Calculations on tetragonal SrZrO3 in I4/mcm with GGA-PBE yield an average electron effective mass of 0.69 m_e.
Calculations on Ti₃HfO₈ in C2/m with GGA-PBE (remark: doubtful) yield an average electron effective mass of 0.90 m_e.
Calculations on MgPbSSe in Pmm2 with r²SCAN yield an average electron effective mass of 0.44 m_e.
Calculations on B-Ta₂O₅ in C2/c (+2.4% biaxial strain in (001), no Poisson relaxation) with GGA-PBEsol yield an average electron effective mass of 1.27 m_e.
With GGA-PBE, we obtain for Zn₄GeSiO₈ in I4̄ an average electron effective mass of 0.30 m_e.
Calculations on Al₄GaIn₃O₁₂ in R3 with r²SCAN yield an average electron effective mass of 0.32 m_e.
Calculations on Ir2Cl3Br3 in Pm with PBE+D3(BJ) yield an average electron effective mass of 1.28 m_e.
Calculations on Cd₂Y₂KCsN₄ in I4̄2m with GGA-PBEsol (remark: doubtful: the gap is so narrow that the bands may be inverted) yield an average electron effective mass of 0.24 m_e.
With SCAN, we obtain for wurtzite BP ((0001) plane strained biaxially by +1%) an average electron effective mass of 0.34 m_e. Experimentally, unstrained BP (zincblende, F-43m) has an electron mass of 0.67 m_e (300 K).
Calculations on layered LiCoO2 in R-3m (-1% biaxial strain in the (11-20) plane) with GGA-PBEsol yield an average electron effective mass of 1.52 m_e.
With GLLB-SC, we obtain for 14H-SiC in P3m1 (-3.6% biaxial strain in the (0001) plane, other dimensions held) an average electron effective mass of 0.57 m_e. In experiments on unstrained SiC (α, wurtzite, P63mc), the electron mass is 0.6 m_e.
With GGA-PBEsol, we obtain for ZrHfSr₂O₆ in Amm2 an average electron effective mass of 0.67 m_e.
With r²SCAN, we obtain for wolframite-type WNiO₄ ((001) plane strained biaxially by +0.75%) an average electron effective mass of 1.06 m_e.
Calculations on PbCs₂Se₃ in C2/m (using the Cs₂SnSe₃ cell parameters) with LDA (remark: doubtful) yield an average electron effective mass of 1.41 m_e.
With GGA-PBE, we obtain for Lu2Ge2O5 in P-3m1 (at 3 GPa) an average electron effective mass of 0.37 m_e.
With PBE+U, we obtain for BiCs₂AsO₄ in C2 an average electron effective mass of 0.88 m_e.